- SrCu2O2 (space group I41/amd): optB86b-vdW+U calculated max. energy gap near EF 2.270 eV, calculated gap between the highest occupied and lowest unoccupied levels 2.270 eV [observed: band gap 3.3 eV (tetragonal, direct)]
- SnZnS2 (space group Cm), isolated sheet, 2-layer: HSE06+D3 (remark: doubtful) electron affinity 3.91 eV
- Mg2Sc2Ir4B (space group I4/mmm), (101) surface, 4.7 Å film: GAM (remark: doubtful: it includes the strain energy of another functional's geometry) E_surf 1.64 J/m^2
- Nb3W (space group R-3m), neutral tungsten on the niobium site (WNb), supercell size: 32 atoms: r²SCAN average outward displacement of the defect's nearest neighbors -0.026 angstrom, largest displacement magnitude among host-lattice atoms 0.029 angstrom
- Sr2Ta2O7 (space group Cmcm), yttrium substituting for strontium (YSr) (12-fold site), substituted fraction x = 1/8: r²SCAN (remark: doubtful: the result may have an error that comes from the set-up or the analysis) mean dopant–neighbour distance over the 12 closest atoms 2.734 angstrom
- Nb7ReRh8 (space group C2/m), far configuration: r2SCAN+SOC (remark: doubtful: it includes the strain energy of another functional's geometry) pair association energy (negative favors association) 0.295 eV
- V2WMoTe8 (space group P3m1), neutral Te vacancy (site 7 of 8), 48-atom cell, from the pure elements: DFT-LDA (remark: doubtful: it includes the strain energy of another functional's geometry) E_f 1.22 eV
- Ti3TaAl8 (space group Amm2), neutral Ti vacancy (site 2 of 3), 36-atom cell: DFT-LDA density of states within about 0.4 eV of the Fermi energy 0.477 states/eV per atom